Compound; Symmetry; System; Functional; Remark; Result
gallium(III) arsenide; F-43m; interstitial Li at the Ga core of the Lomer edge dislocation, Burgers vector 1/2⟨110⟩, line along ⟨110⟩, glide plane (001), core structure: 5/7 ring, one defect per 16.0 Å of line; DFT (r2SCAN); the crystal between the cell's cores is strongly sheared; "shortest interatomic distance from Li in the bulk crystal (charge state +1) 2.50 Å; q_Löwdin(Li), bulk, defect charge +1 0.76 e"
gallium(III) nitride; P63mc; interstitial Li at the perfect basal screw dislocation, Burgers vector 1/3⟨11-20⟩, line along ⟨11-20⟩, core structure: shuffle set, in the middle of a six-membered ring, one defect per 12.7 Å of line; DFT (r2SCAN); -; "shortest interatomic distance from Li in the bulk crystal (charge state +1) 1.94 Å; q_Löwdin(Li), bulk, defect charge +1 0.83 e"
germanium; Fd-3m; interstitial Li at the perfect screw dislocation, Burgers vector 1/2⟨110⟩, line along ⟨110⟩, core structure: glide set, reconstructed with a double period, one defect per 16.1 Å of line; DFT (r2SCAN); -; "shortest interatomic distance to Li at the core in charge state +1 2.78 Å; Loewdin partial charge of the lithium atom at the dislocation core, for overall defect charge +1 0.75 e; lowest-energy site to core center distance (q = +1) 1.5 Å; excess Voronoi volume of its most stable site in the clean dislocation core, for charge state +1 5.4 %"